First-principles data

orthorhombic ZrSi(001) grown on monoclinic MgGeO3(110) by r2SCAN+rVV10 → minimum atom–atom distance between film and substrate 1.76 Å, interfacial dipole -0.112 eV
hexagonal Ti(0001) grown on monoclinic CaGa4O7(110), lattice match 2 by r2SCAN+rVV10 → minimum atom–atom distance between film and substrate 1.99 Å, interfacial dipole 1.36 eV
Chevrel-phase Mo3Te4(10-11) grown on hexagonal AlN(11-20) by r2SCAN+rVV10 → minimum atom–atom distance between film and substrate 2.31 Å, interfacial dipole 0.596 eV
fcc Al(111) grown on α-BiNbO4(010) by r2SCAN+rVV10 → minimum atom–atom distance between film and substrate 1.75 Å, interfacial dipole 0.842 eV
fcc Au(110) grown on monoclinic As2S3(010) by r2SCAN+rVV10 → minimum atom–atom distance between film and substrate 2.54 Å, interfacial dipole 0.145 eV
cubic TiN(100) grown on rhombohedral Sr2NI(10-14) by r2SCAN+rVV10 → minimum atom–atom distance between film and substrate 1.91 Å, interfacial dipole 1.13 eV
anti-bixbyite Mg3P2(100) grown on cubic Si(100), lattice match 2 by r2SCAN+rVV10 → minimum atom–atom distance between film and substrate 2.23 Å, interfacial dipole -0.531 eV
fcc Pt(111) grown on tetragonal CdAs2(100), lattice match 2 by r2SCAN+rVV10 → minimum atom–atom distance between film and substrate 2.35 Å, interfacial dipole 2.10 eV
cubic CaTe(100) grown on cubic Si(111) by r2SCAN+rVV10 → minimum atom–atom distance between film and substrate 2.70 Å
hexagonal NbN(10-10) grown on trigonal CaMg2As2(0001), lattice match 4 by r2SCAN+rVV10 → minimum atom–atom distance between film and substrate 1.94 Å, interfacial dipole 1.57 eV
tetragonal Sn(110) grown on hexagonal NbAu2(10-10) by r2SCAN+rVV10 → minimum atom–atom distance between film and substrate 2.67 Å
P63/mmc PtSb(10-10) on P63/mmc AgCoO2(10-10) by r2SCAN+rVV10 → minimum atom–atom distance between film and substrate 2.06 Å, interfacial dipole 0.0703 eV